DFT results

Task: estimate the r2SCAN+rVV10 result for an inhibitor layer of acetylacetone (enol) (bound by Hacac + OH* → C5H7O2* + H2O) on hydroxylated monoclinic ZrO2(-111), with 4.5 bridging OH per nm² (1.33 nm² cell) (remark: this method missed its lab check on layers' densities and losses).
Answer: saturated surface coverage, with filling stopped when sites run out or the energy gain per further molecule is more than 1.0 eV below that of the first 3.0 molecules per nm²

Q: What does HSE06-D3(BJ)//r2SCAN+rVV10 give for an inhibitor layer of phenol (bound by phenol → C6H5O* + H*, opening a bond of the surface) on amorphous Si3N4 with 4.3 NH2 and 4.3 NH per nm² (1.16 nm² cell) (remark: r2SCAN+rVV10 missed its lab check on layers' densities and losses; one patch of a glass that a learned potential made; sensitive to the site; the slab has a lower form)?
A: The saturated surface coverage, with filling stopped when sites run out or the energy gain per further molecule is more than 0.6 eV below that of the first is 1.7 molecules per nm².

Q: What does RPBE//r2SCAN+rVV10 give for an inhibitor layer of (dimethylamino)trimethylsilane (bound by SiMe3(NMe2) → SiC3H9* + C2H6N*) on Mo(110) surface covered by half a monolayer of oxygen on triply coordinated sites in a (2×1) pattern (1.82 nm² cell) (remark: r2SCAN+rVV10 missed its lab check on layers' densities and losses; sensitive to the site)?
A: The saturated surface coverage, with filling stopped when sites run out or the energy gain per further molecule is more than 0.6 eV below that of the first is 1.1 molecules per nm².

Q: What does rev-vdW-DF2//r2SCAN+rVV10 give for an inhibitor layer of tris(dimethylamino)(methyl)silane (bound by SiMe(NMe2)3 + H* → SiC5H15N2* + C2H7N) on methyl-terminated amorphous SiO2 with residual OH (2.8 Si-CH3 and 1.4 OH per nm²), a model of SiOCH (1.45 nm² cell) (remark: r2SCAN+rVV10 missed its lab check on layers' densities and losses; another form might fill its gaps; one patch of a glass that a learned potential made; the slab may have a lower form)?
A: The saturated surface coverage, with filling stopped when sites run out or the energy gain per further molecule is more than 0.5 eV below that of the first is 0.7 molecules per nm².

Q: What does r2SCAN+rVV10 give for an inhibitor layer of pentanenitrile (bound by BuCN → C5H8N* + ½ H2) on pristine (100) surface of TiN (1.78 nm² cell) (remark: this method missed its lab check on layers' densities and losses)?
A: The saturated surface coverage, with filling stopped when sites run out or the energy gain per further molecule is more than 0.5 eV below that of the first is 2.8 molecules per nm².

Q: What does optB88-vdW//r2SCAN+rVV10 give for an inhibitor layer of benzotriazole (bound by benzotriazole + OH* → C6H4N3* + H2O) on amorphous HfO2 film surface with an areal OH density of 6.7/nm² (1.19 nm² cell) (remark: r2SCAN+rVV10 missed its lab check on layers' densities and losses; one patch of a glass that a learned potential made)?
A: The saturated surface coverage, with filling stopped when sites run out or the energy gain per further molecule is more than 0.5 eV below that of the first is 4.2 molecules per nm².

Q: What does optB88-vdW//r2SCAN+rVV10 give for an inhibitor layer of hexanethiol (bound by HexSH + OH* → C6H13S* + H2O) on amorphous Al2O3 with 7.2 OH per nm² (1.11 nm² cell) (remark: r2SCAN+rVV10 missed its lab check on layers' densities and losses; one patch of a glass that a learned potential made; the slab has a lower form)?
A: The saturated surface coverage, with filling stopped when sites run out or the energy gain per further molecule is more than 0.5 eV below that of the first is 4.5 molecules per nm².

Task: estimate the r2SCAN+rVV10 result for an inhibitor layer of tris(dimethylamino)(methyl)silane (bound by SiMe(NMe2)3 → SiC5H15N2* + C2H6N*) on clean (110) facet of W (1.48 nm² cell) (remark: this method missed its lab check on layers' densities and losses).
Answer: saturated surface coverage, with filling stopped when sites run out or the energy gain per further molecule is more than 1.7 eV below that of the first 1.3 molecules per nm²

Q: What does rev-vdW-DF2//r2SCAN+rVV10 give for an inhibitor layer of aniline (bound by aniline → C6H6N* + ½ H2) on clean (0001) facet of Ru (1.57 nm² cell) (remark: r2SCAN+rVV10 missed its lab check on layers' densities and losses)?
A: The saturated surface coverage, with filling stopped when sites run out or the energy gain per further molecule is more than 2.0 eV below that of the first is 2.5 molecules per nm².

Q: What does r2SCAN+rVV10 give for an inhibitor layer of chlorotrimethylsilane (bound by SiMe3Cl → SiC3H9* + Cl*) on bare Cu(111) (1.48 nm² cell) (remark: this method missed its lab check on layers' densities and losses; this layer may not form)?
A: The saturated surface coverage, with filling stopped when sites run out or the energy gain per further molecule is more than 0.5 eV below that of the first is 2.0 molecules per nm².

Q: What does ωB97M-V//r2SCAN+rVV10 give for an inhibitor layer of aniline (bound by aniline → C6H6N* + H*, opening a bond of the surface) on 2×1-reconstructed Si(100) with both atoms of each dimer terminated by one H apiece (1.18 nm² cell) (remark: r2SCAN+rVV10 missed its lab check on layers' densities and losses; this layer may not form)?
A: The saturated surface coverage, with filling stopped when sites run out or the energy gain per further molecule is more than 0.5 eV below that of the first is 3.4 molecules per nm².

Task: estimate the rev-vdW-DF2//r2SCAN+rVV10 result for an inhibitor layer of (dimethylamino)trimethylsilane (bound by SiMe3(NMe2) → SiC3H9* + C2H6N*) on bare C54-TiSi2(001) (1.57 nm² cell) (remark: r2SCAN+rVV10 missed its lab check on layers' densities and losses; its electronic state is in doubt; the slab has a lower form).
Answer: saturated surface coverage, with filling stopped when sites run out or the energy gain per further molecule is more than 0.5 eV below that of the first 1.3 molecules per nm²